RPBE//rev-vdW-DF2 run on the reaction MoCp(CO)2(NO)* → MoCp(CO)(NO)* + CO* on Mo(110) precovered with 11.4 O per nm², 1.75 nm² cell (remark: the layer has a lower arrangement that the search missed; the barrier may be too high, as the path starts above the reactants' lowest state; the layer rearranges into a higher form than its reference, and a lower one may exist; the clean surface's cell may differ in width) finished: coverage-induced shift of the transition-state energy from its clean-surface value, both relative to the gas phase = 4.11 eV
rev-vdW-DF2 run on reaction N2H4* → NH2NH* + H* on Ru(0001) precovered with 0.6 cymene per nm², 1.59 nm² cell, cymene: p-cymene (remark: this method missed its lab check on clean surfaces' barriers; the clean surface's cell may differ in width) finished: coverage-induced shift of the transition-state energy from its clean-surface value, both relative to the gas phase = 0.25 eV
r²SCAN+rVV10//rev-vdW-DF2 run on C2H2* → 2 CH* on Zn-precovered Rh(111) (15.9 Zn/nm²), 1.01 nm² cell (remark: the same calculation in rev-vdW-DF2 missed its lab check on clean surfaces' barriers; the saddle has no imaginary mode on a rigid slab; the slab's lower magnetic state isn't used; the clean surface's value is doubtful) finished: coverage-induced shift of the transition-state energy from its clean-surface value, both relative to the gas phase = 3.90 eV